Computed values

We ran HSE06@PBE on the (110) face of orthorhombic Ga$_2$AlSb$_3$ [C222$_1$, No. 20] (thickness t = 17.4 Å) and found that its calculated smallest direct gap is 0.942 eV.
We ran PBE on Sb substituting for Si (site 5 of 6) in Si6C5Ge [Cm] (16.7% Sb) and found that its density of states within about 0.4 eV of the Fermi level is 0.205 states/eV per atom.
We ran TPSS on Cu substituting for Li in LiAg3 [P63/mmc] (16.7% Cu) (remark: doubtful) and found that its density of states within about 0.4 eV of the Fermi level is 0.251 states/eV per atom.
We ran PET-OMAD-S (machine-learned potential) on hexagonal ordered Ta$_{0.5}$Nb$_{0.5}$C [P$\bar{6}$m2, No. 187] and found that its bulk modulus is 265 GPa.
When the (11-20) surface of WC-type NbN [P-6m2] (7.3 Å film) is calculated with PBE (remark: doubtful: it includes the strain energy of another functional's geometry), the surface energy is 2.96 J/m2.
When the (100) face of orthorhombic titanium monosilicide [Cmmm, No. 65] (thickness t = 3.6 Å) is calculated with PBE (remark: doubtful: it includes the strain energy of another functional's geometry), the surface energy is 1.56 J/m2.
Experiment gives Si3N4 (phase not stated) a mean surface energy of 1.8 J/m² (clean powder). When the (0001) face of beta-silicon nitride [P6$_3$/m, No. 176] (thickness t = 4.3 Å) is calculated with LDA, the surface energy is 3.27 J/m2.
When rhombohedral ordered Si$_{0.5}$Ge$_{0.25}$Sn$_{0.25}$ [R3m, No. 160] is calculated with r²SCAN, the calculated gap between filled and empty levels is 0.140 eV.